Simulation summary

HSE06 at r²SCAN's lattice run on beta-Si3N4, complex formed by B substituting for Si and Si on the N site, q = +1, point group C1 finished: average B–N bond length over 3 bonds to the defect B = 1.524 angstrom